First-principles data

[PBEsol on r2SCAN+rVV10 geometries] freestanding (001)-oriented tetragonal ZrO2 (P42/nmc) thin film with a thickness of 6 cation layers, NH3 adsorbed on both surfaces at 1 per 26 Å² each, indexed to lattice parameters 3.6, 3.6 and 5.2 Å (remark: not checked against measurements; the film left that phase as it relaxed, and what it became depends on the search; sensitive to the arrangement of H): absolute difference in E_vac between the top and bottom surfaces = 0.03 eV
[r2SCAN+rVV10] freestanding (101)-oriented tetragonal HfO2 (P42/nmc) thin film with a thickness of 5 cation layers, H2O adsorbed on both surfaces at 3 per 45 Å² each, indexed to lattice parameters 3.6, 3.6 and 5.2 Å (remark: not checked against measurements; it may have no barrier to the lower form; sensitive to the arrangement of H; only metastable): absolute difference in E_vac between the top and bottom surfaces = 0.00 eV, IE shift vs. bare film (from bulk E_v, avg. of both faces) = -1.26 eV
[HSE06 on r2SCAN+rVV10 geometries] vacuum-separated Hf0.5Zr0.5O2 (010) slab containing 6 cation planes and constructed from the non-centrosymmetric orthorhombic structure (space group Pca2_1), c as the polar axis, Hf and Zr alternating plane by plane, each face of the 27 Å² slab cell carrying 1 × (NH instead of O) (remark: not checked against measurements; sensitive to the arrangement of H): absolute difference in E_vac between the top and bottom surfaces = 0.03 eV, IE shift vs. bare film (from bulk E_v, avg. of both faces) = -0.86 eV
[r2SCAN+rVV10] freestanding (001)-oriented brookite (Pbca) TiO2 film 6 cation layers thick, H2O adsorbed on both surfaces at 3 per 50 Å² each, indexed to lattice parameters 9.2, 5.4 and 5.1 Å (remark: not checked against measurements; sensitive to the arrangement of H): absolute difference in E_vac between the top and bottom surfaces = 0.00 eV, IE shift vs. bare film (from bulk E_v, avg. of both faces) = -0.56 eV
[LDA on r2SCAN+rVV10 geometries] unsupported (100) nanosheet of 6 cation layers taken from the θ polymorph of Al2O3 (C2/m), indexing cell 11.8 × 2.9 × 5.6 Å, surface cell 2×1, NH3 coverage per face: 1 per 33 Å² (remark: not checked against measurements; sensitive to the arrangement of H): absolute difference in E_vac between the top and bottom surfaces = 0.00 eV